Simulation summary

Formula & Symmetry & System & Method & Remark & Result \\
\hline
ZnCrSF$_{5}$ & P1, #1 & Ga$_\text{Zn}$ (4-fold site), substitution level 1/4 & rMS-RPBEl & doubtful: the run may have ended in a false, metastable or unconverged electronic or spin state & net spin magnetization integrated over the cell 13 μB \\
MoW$_{3}$Se$_{4}$Te$_{4}$ & P$\bar{6}$m2, #187 & Se$_\text{Mo}^{0}$, 48-atom simulation cell & r2SCAN+rVV10 & doubtful & net spin magnetization integrated over the cell 0.125 μB; highest spin magnetic moment among all atomic sites 0.089 μB \\
Al$_{3}$ScN$_{4}$ & Amm2, #38 & C$_\text{N}$ (next to 4 Al), substitution level 1/32 & PBEsol+SOC & - & net spin magnetization integrated over the cell 0.999 μB; highest spin magnetic moment among all atomic sites 0.287 μB; maximum absolute site-resolved orbital moment m$_{orb}$ 0.001 μB \\
barium orthovanadate (Ba$_{3}$V$_{2}$O$_{8}$) & R$\bar{3}$m, #166 & Hf$_\text{V}$, substitution level 1/4 & SCAN+rVV10 & - & net spin magnetization integrated over the cell 1 μB; highest spin magnetic moment among all atomic sites 0.358 μB \\